Computed values

NaPb2GaBr6 [R3]
functional: r²SCAN+rVV10
principal EFG component V_zz at the Na site: 0.089 ×10²¹ V/m²
η_Q(Na): 0.00
unsigned quadrupole coupling constant (QCC) of Na: 0.224 MHz
frequency of the uppermost Na NQR line: 0.112 MHz
principal EFG component V_zz at the Ga site: 0.57 ×10²¹ V/m²
η_Q(Ga): 0.00

K2Cu2NpS4 [C2/m]
functional: r²SCAN
principal EFG component V_zz at the K site: -1.03 ×10²¹ V/m²
η_Q(K): 0.19
unsigned quadrupole coupling constant (QCC) of K: 1.50 MHz
frequency of the uppermost K NQR line: 0.755 MHz
principal EFG component V_zz at the Cu site: -1.42 ×10²¹ V/m²
η_Q(Cu): 0.73

Ta3Mo2Pd [P4/mmm]
functional: r²SCAN
principal EFG component V_zz at the Mo site: 3.03 ×10²¹ V/m²
η_Q(Mo): 0.00
unsigned quadrupole coupling constant (QCC) of Mo: 1.61 MHz
frequency of the uppermost Mo NQR line: 0.483 MHz
principal EFG component V_zz at the Pd site: -5.82 ×10²¹ V/m²
η_Q(Pd): 0.00

K3RuO3 [Cmcm]
functional: r²SCAN
principal EFG component V_zz at the Ru site: -20.1 ×10²¹ V/m²
η_Q(Ru): 0.41
unsigned quadrupole coupling constant (QCC) of Ru: 223 MHz
frequency of the uppermost Ru NQR line: 65.0 MHz

B4O5F2 [C2/m]
functional: r²SCAN+rVV10
principal EFG component V_zz at the F site: 13.4 ×10²¹ V/m²
η_Q(F): 0.70

Ti2VAuC [P4/mmm]
functional: r²SCAN
principal EFG component V_zz at the Ti site: -10.8 ×10²¹ V/m²
η_Q(Ti): 0.01
unsigned quadrupole coupling constant (QCC) of Ti: 64.5 MHz
frequency of the uppermost Ti NQR line: 13.8 MHz
principal EFG component V_zz at the V site: -11.2 ×10²¹ V/m²
η_Q(V): 0.02

NaLiReCl6 [P-31c]
functional: r²SCAN
principal EFG component V_zz at the Cl site: 15.1 ×10²¹ V/m²
η_Q(Cl): 0.26
unsigned quadrupole coupling constant (QCC) of Cl: 29.8 MHz
frequency of the uppermost Cl NQR line: 15.1 MHz

Rb3MoH7 [Fmm2]
functional: r²SCAN
principal EFG component V_zz at the Mo site: 8.15 ×10²¹ V/m²
η_Q(Mo): 0.09
unsigned quadrupole coupling constant (QCC) of Mo: 4.34 MHz
frequency of the uppermost Mo NQR line: 1.30 MHz